r2SCAN run on double perovskite Sr2ZnWO6 in No. 14, (111) facet finished: surface energy per unit area = 1.10 J/m²
r2SCAN run on cubic Laves phase ScNi2, (111) facet, no spin finished: surface energy per unit area = 2.10 J/m²
r2SCAN+rVV10 run on La3Sb2S in No. 164, (01-13) facet finished: surface energy per unit area = 0.82 J/m²
r2SCAN run on HfRe in Pm-3m, (221) surface finished: surface energy per unit area = 2.91 J/m²
r2SCAN run on BeCdSn2P4 in No. 82, (121) facet finished: surface energy per unit area = 0.78 J/m²
r2SCAN run on LiSrCd4 in No. 187, (10-10) facet finished: surface energy per unit area = 0.63 J/m²
r2SCAN run on GSO (Gd2SiO5), (10-1) facet finished: surface energy per unit area = 0.87 J/m²
r2SCAN+rVV10 run on InGeTe3 in No. 148, (10-17) facet finished: surface energy per unit area = 0.26 J/m²